DFT results

1. copper(II) oxide [P6_3/mmc], (0001) plane strained biaxially by +2%: PBE+D3(BJ) E_strain 13.42 meV/atom, mean in-plane normal stress in the tension-positive convention 7.914 GPa